Simulation summary

Compound & Case & Theory & Result \\
\hline
[NbOCl$_2$(OH)$_3$]²⁻ in aqueous solution & six-coordinate, distorted octahedral, singlet spin state & ωB97M-V/SMD//B3LYP-D4 with no outer waters & Nb charge in Knizia's intrinsic atomic orbital scheme 1.68 e; mean IAO charge of the coordinated chlorine atoms -0.73 e; mean IAO charge of the hydroxo ligands -0.50 e; q$_{IAO}$(O$_{oxo}$) -0.72 e; IAO charge on the most positive H 0.384 e \\
[NbO(C$_2$H$_4$NO$_2$)(OH)$_2$(H$_2$O)] (solvent: water) & distorted octahedral, singlet, ligand bound by 1 amine N and 1 carboxyl O; ligand, in any protonation state: glycinate & ωB97M-V/SMD//B3LYP-D4 with no outer waters & Nb charge in Knizia's intrinsic atomic orbital scheme 1.81 e; intrinsic atomic orbital charge on the glycinate ligand -0.42 e; mean IAO charge of the hydroxo ligands -0.42 e; aqua ligand charge (IAO) 0.12 e; q$_{IAO}$(O$_{oxo}$) -0.67 e; IAO charge on the most positive H 0.432 e \\
[Nb(SO$_4$)(OH)$_3$(H$_2$O)$_2$] (solvent: water) & distorted octahedral, singlet, ligand bound by 1 sulfuryl O; ligand, in any protonation state: sulfate & ωB97M-V/SMD//B3LYP-D4 with no outer waters & Nb charge in Knizia's intrinsic atomic orbital scheme 1.93 e; sum of IAO partial charges over the atoms of the SO$_4$ ligand -1.36 e; mean IAO charge of the aqua ligands 0.14 e; mean IAO charge of the hydroxo ligands -0.28 e; IAO charge on the most positive H 0.441 e \\
[NbOF$_4$(H$_2$O)]⁻ anion in water & six-coordinate, distorted octahedral, singlet spin state & ωB97M-V/SMD//B3LYP-D4 with no outer waters & Nb charge in Knizia's intrinsic atomic orbital scheme 1.97 e; mean IAO charge of the coordinated fluorine atoms -0.59 e; q$_{IAO}$(O$_{oxo}$) -0.72 e; aqua ligand charge (IAO) 0.10 e; IAO charge on the most positive H 0.429 e \\